Simulation summary

KNaSeO4 in I-4 by SevenNet-0 (machine-learned potential) -> average volume per atom 21.3 Å³/atom
RhNaSe2 in R-3m by LDA -> bulk modulus B 62 GPa
SrNiGeZn2 in Cmcm by HSE06 (remark: doubtful) -> density of states within about 0.2 eV of the Fermi energy 0.303 states/eV per atom
Ba2SSe in P4/mmm, using the Sr2SSe cell parameters by HSE06 -> theoretical direct band gap 2.554 eV
AlCr6Si in P4/mmm by PBEsol (remark: doubtful) -> minimum optical phonon frequency ω_min at the Γ point (imaginary modes negative) 175.9 cm⁻¹
MgY3N in Pmmm by HSE06 -> bulk modulus B 60 GPa
AlGa2InSb4 in I-42m by PBEsol -> elastic stiffness constant C44 34.54 GPa, νH 0.268, Vickers hardness (empirical model) 4.116 GPa, polycrystalline longitudinal sound velocity 4.037 km/s, isotropic aggregate VS 2.272 km/s, Debye temperature ΘD from the average sound velocity 241.7 K
ZnAgPd2 in Fm-3m, under 16 GPa pressure by HISS -> average volume per atom 13.9 Å³/atom
Ge2SiC in P-4m2, +2.25% [110] uniaxial strain, lateral dimensions fixed by LDA -> density of states within about 0.2 eV of the Fermi energy 0.064 states/eV per atom, strain energy 4.384 meV per atom, σ (uniaxial, tension positive) 4.233 GPa
HgPb3S2Se2 in R3m by r2SCAN+SOC -> theoretical band-gap energy 0.71 eV
Cs4RbCuO2Te in P4/mmm by GW (G₀W₀@r2SCAN) -> theoretical band-gap energy 1.71 eV
BN in P-6m2, under 4.5 GPa pressure by rev-vdW-DF2 (remark: doubtful: two programs disagree under rev-vdW-DF2) -> average lattice thermal conductivity at 300 K 308.8 W m⁻¹ K⁻¹, κL (⊥ c, 300 K) 454.0 W m⁻¹ K⁻¹, mean κ_lat of the monoisotopic crystal at T = 300 K 364.8 W m⁻¹ K⁻¹; vs measured: BN (h-BN, P63/mmc) at ambient pressure: thermal conductivity = 602 W/(m K) (in the basal plane, 298 K, trilayer, uncertainty 247); BN (phase not stated) at ambient pressure: thermal conductivity = 60 W/(m K) (ceramic, 298 to 373 K)